Simulation summary

formula, symmetry, system, functional, remark, magnetic moment per atom [μB/atom], observed
AgCoHfF7, Cmcm, -, PBE+U, -, 0.30, -
BiFeO3, P4mm, at 2 GPa, r²SCAN+rVV10, -, 0.00, "BiFeO3 (perovskite): saturation moment per atom 0.01 μB (in a saturating field, 5 K, weak ferromagnetism of canted antiferromagnet, epitaxial film, SQUID magnetometry)"
MnCuCd2, P4/mmm, "+2.4% biaxial strain in the (001) plane, other dimensions held", DFT-LDA, -, 0.99, -
VW3Se4Te4, P3m1, -, rVV10, -, 0.07, -
W3Mo2CrN6, C2/m, +1.2% biaxial strain in the (001) plane, GGA-PBE, -, 0.18, -
AgCrS2, R3m, +2% biaxial strain in the (0001) plane, GGA-PBE, -, 0.75, -
Ni3Au, Imm2, "+1.5% biaxial strain in the (010) plane, other dimensions held", GGA-PBEsol, -, 0.41, "unstrained Ni0.75Au0.25 (alloy, Fm-3m): saturation moment per atom 0.32 μB (quenched solid solution, from saturation magnetisation extrapolated to 0 K)"
TiRuO4, Cmmm, +3% biaxial strain in the (100) plane, r²SCAN, -, 0.33, -
Sr2RuSnO6, I4/m, at 5 GPa, GGA-PBEsol, -, 0.20, -
Li3FeF6, R-3, -, PBE+U, -, 0.50, -
EuCuP, P63/mmc, on the lattice of BaCuP, DFT-LDA, -, 2.34, -
K2MgCrF6, I4/mmm, at 5 GPa, GGA-PBE, -, 0.40, -
Bi2CoFeO6, R3, -, vdW-DF-cx, -, 0.50, -
NaCrMoS4, P2/m, -, GGA-PBE, doubtful, 0.22, -
Na4MgMn3F12, Cmmm, -, r²SCAN, -, 0.25, -
PbFe2SnO6, P4/mmm, -, GGA-PBE, -, 0.67, -